Simulation summary

ordered TiTe1.25S0.75 (space group Cm, #8) by rVV10 => energy of formation -0.94 eV/atom
spinel CdIn2O4 (space group Fd-3m, #227) by DFT-PBEsol => calculated band gap 0.99 eV
CrRh6Sn (space group P4/mmm) by rVV10 => net moment 0.09 μB/atom
Pd4Ag (space group R-3m), +2% uniaxial strain along [11-20], other dimensions held by DFT-r2SCAN => energy relative to the unstrained cell 4.748 meV/atom, uniaxial stress, positive in tension 4.409 GPa
PbHg3S4 (space group P-43m, #215) by rSCAN (remark: doubtful: it includes the strain energy of another functional's geometry) => energy of formation -0.29 eV/atom
Sc2ZrPd (space group P4/mmm, #123), +1% (001) biaxial strain by LAK => calculated band gap 0.00 eV
Au5NiSb (space group P4/mmm, #123) by DFT-r2SCAN (remark: doubtful) => transverse speed of sound in a polycrystal 1.216 km/s, elastic Debye temperature 154.7 K
Ta5Nb4 (space group I4/mmm, #139), +1.5% [001] uniaxial strain by DFT-r2SCAN => mean transverse strain -0.513 %
NiAuAgIn2 (space group P3m1, #156), -1% [11-20] uniaxial strain by DFT-r2SCAN => lattice constant a 4.476 Å, lattice constant c 5.530 Å, density 10.36 g/cm³, mean distance to the nearest neighbour 2.683 Å, shortest distance from Ni to its first shell of neighbours 2.611 Å, longest distance from Ni to its first shell of neighbours 3.148 Å
ordered SnS0.25Se0.75 (space group C2/m, #12), -2.4% [001] uniaxial strain by PET-MAD-S 1.6 (machine-learned potential) => volume 26.5 Å³/atom
GaAl4N2As3 (space group I-4m2, #119) by MS-PBEl => energy of formation -0.49 eV/atom
Mg2RhAl (space group P63/mmc, #194) by DFT (LDA) => calculated band gap 0.00 eV
AuSnSb (space group F-43m, #216) by optPBE-vdW => volume 27.2 Å³/atom
Co2O3 (space group Ia-3, #206), lattice parameters set to Mn2O3 values by DFT-HSE06 => net moment 0.60 μB/atom
La4YZr3Bi2Sb2 (space group C2, #5) by DFT-HSE06 => calculated band gap 0.00 eV
double perovskite Sr2FeMoO6 (space group I4/m, #87) by WC => density of states within about 0.2 eV of the Fermi level 0.175 states/eV per atom, spin polarisation near the Fermi level -99.99 %, largest spin moment on one atom 3.672 μB
Nb4V2Mo3 (space group P-3m1, #164), +1% (0001) biaxial strain by DFT-PBEsol (remark: doubtful) => energy relative to the unstrained cell 2.252 meV/atom
MnFe4Pt4Ni (space group P4mm, #99) by PET-OMat-S (machine-learned potential) => shear modulus (Hill average) 81.67 GPa, Young's modulus (Hill average) 213.6 GPa, elastic constant C11 311.6 GPa, elastic constant C12 74.90 GPa, elastic constant C13 154.9 GPa, elastic constant C33 277.1 GPa
Fe3Ge2 (space group R-3m, #166), parallel (FM) spin order by DFT-PBEsol => density of states within about 0.2 eV of the Fermi level 0.653 states/eV per atom, largest spin moment on one atom 1.676 μB
Pb3HgSnS5 (space group R3m, #160) by MACE-MPA-0 (machine-learned potential) => volume 25.5 Å³/atom
Ti3Mo5 (space group Pbam, #55) by EAM (force field) => volume 16.5 Å³/atom
RbMgNaTe2 (space group I-4m2, #119) by AM05 => shear modulus (Hill average) 6.02 GPa, Young's modulus (Hill average) 15.88 GPa, elastic constant C11 34.29 GPa, elastic constant C12 7.47 GPa, elastic constant C13 6.54 GPa
Y2CrTeO8 (space group Cmmm, #65) by DFT-PBEsol => volume 12.6 Å³/atom
La3O8 (space group P-62m) by DFT-PBEsol => energy of formation -1.48 eV/atom